{"compound": "Pca2_1 Hf0.5Zr0.5O2 (100) slab in vacuum (6 cation layers)", "system": "polar axis c, Hf and Zr in alternate planes, 1×2 cell, bare, doped with 1 Zn for Hf and 1 O vacancy per 51 Å² cell, dopants in the second cation layer at the face with the lower vacuum level before doping", "method": "LDA on r2SCAN+rVV10 geometries", "remark": "not checked against measurements", "E_sol relative to wurtzite ZnO (taken up) and monoclinic HfO2 (given off) [eV per Zn]": 0.757, "doping-induced change in the work function difference between faces (initially higher vacuum-level face minus initially lower) [eV]": -0.35}
{"compound": "m-ZrO2 (001) slab in vacuum (P21/c, 6 cation layers)", "system": "2×1 cell, bare, doped with 1 Zn for Zr and 1 O vacancy per 54 Å² cell, dopants in the outermost cation layer", "method": "PBEsol on r2SCAN+rVV10 geometries", "remark": "not checked against measurements", "E_sol relative to wurtzite ZnO (taken up) and monoclinic ZrO2 (given off) [eV per Zn]": -0.093, "vacuum-level offset of the doped film minus that of the undoped film (dopant-side face relative to the opposite face) [eV]": -0.53}